Simulation summary

Within r2SCAN+rVV10, the (001) surface of NiGe (P4/nmm) (19.2 Å film) is found to have a work function of 4.82 eV.

Within r²SCAN, a neutral In vacancy (V$_{\mathrm{In}}$) (site 3 of 4) in In$_2$AlN$_3$ (Cm, #8) (cell size N$_{atoms}$ = 36) is found to have a mean outward shift of the defect site's first shell of neighbours of 0.084 Å and a largest shift of a host atom of 0.158 Å.

The (100) surface of YCo4Sn2Ge4 (I-42m) (9.8 Å film) was studied in HSE06, where its density of states within about 0.2 eV of the Fermi level equals 0.202 states/eV per atom.

Within r²SCAN, Ca$_2$Pt$_4$CuGe$_3$ (P-4m2, #115) is found to have a lattice constant a of 4.165 Å and a lattice constant c of 10.53 Å.

The (110) face of MgSc$_4$Ag$_5$ (P4/mmm, #123) (9.4 Å thick) was studied in GGA-PBEsol, where its density of states within about 0.2 eV of the Fermi level equals 0.921 states/eV per atom.

Within GGA-PBEsol, the (10-10) face of URhIn (P-62m, #189) (18.5 Å thick) is found to have a density of states within about 0.2 eV of the Fermi level of 2.118 states/eV per atom, a spin polarisation near the Fermi level of 60.18 % and a largest spin moment on one atom of 1.969 μB.

Within WC, the (001) face of Pd$_2$Ni (I4/mmm, #139) (16.3 Å thick) is found to have a net moment of 0.49 μB per atom.

Within r²SCAN, Sc4ZnC2Bi (P-6m2) is found to have a volume of 18.1 Å³ per atom.